DFT results

According to DD-r2SCAN, Nb_Hf–V_O in monoclinic HfO2 (O sublattice position coordinated by 4 Hf atoms, mean separation 2.20 Å, total spin magnetization 1 μB (charge state -2), 2 μB (charge state -3), metastable state of the -3 defect) (remark: such values missed their lab check) has a vertical optical ionization energy, electron to the conduction band, initial charge state -3 of 1.18 eV.

According to r²SCAN, Rh_Si in β-Si3N4 (N↑ − N↓ equivalent to 1 μB at q = -4 and 0 μB at q = -5) (remark: an unsure charge correction; such energies were too low in their lab check) has a vertical optical ionization energy, electron to the conduction band, initial charge state -5 of 0.88 eV and a vertical PL energy, valence band hole captured by the defect at q = -5 of 4.11 eV.